{"formula": "alpha-Al2O3", "case": "(Va_O–Ca_Al) defect complex, charge +2, spin 1/2, about C1 symmetry, nucleus: O with 3 Al at 1.89 to 2.02 Å and 1 Ca at 2.78 Å, with the most spin", "xc": "HSE", "p-projected spin magnetization within the atom's PAW sphere [electrons]": 0.641}
{"formula": "monoclinic ZrO2", "sg": "P21/c", "case": "La on Zr's site next to a vacancy of O, charge +2, spin 1/2, on the O site with 3 Zr at a mean 2.09 Å, about C1 symmetry, nucleus: O with 3 Zr at 2.15 to 2.62 Å and 1 O at 2.43 Å, with the most spin", "xc": "HSE", "p-projected spin magnetization within the atom's PAW sphere [electrons]": 0.629}
{"formula": "cubic Y2O3", "sg": "Ia-3", "case": "(H_i–H_i) defect complex, charge -1, spin 1/2, about C3 symmetry, nucleus: O with 4 Y at 2.25 to 2.31 Å and 1 H at 2.53 Å, 2.53 Å from the atom with the most spin, mean of 3 alike", "xc": "HSE", "remark": "this charge is never the stable one", "p-projected spin magnetization within the atom's PAW sphere [electrons]": 0.039}
{"formula": "2H-AlN", "case": "(Si_Al–Li_Al) defect complex, charge 0, spin 1/2, about C1 symmetry, nucleus: N with 4 Al at 1.89 to 1.91 Å, 2.89 Å from the atom with the most spin", "xc": "HSE", "p-projected spin magnetization within the atom's PAW sphere [electrons]": 0.031}
{"formula": "monoclinic HfO2", "sg": "P21/c", "case": "(Sn_Hf–La_Hf) defect complex, charge 0, spin 1/2, about C1 symmetry, nucleus: O with 1 O at 2.14 Å and 3 Hf at 2.16 to 2.18 Å, with the most spin", "xc": "HSE", "p-projected spin magnetization within the atom's PAW sphere [electrons]": 0.498}